{"compound": "ZrSnSi2O8", "space_group": "No. 82", "system": "biaxially strained by -1.5% in the (001) plane", "method": "DFT (r2SCAN)", "unit-cell parameter a [angstrom]": 4.634, "unit-cell edge length c [angstrom]": 10.83, "mass density [g/cc]": 5.629, "mean NN distance [angstrom]": 1.717, "shortest bond length from Si to its first coordination sphere [angstrom]": 1.639, "maximum distance from Si to its first-shell neighbors [angstrom]": 1.648}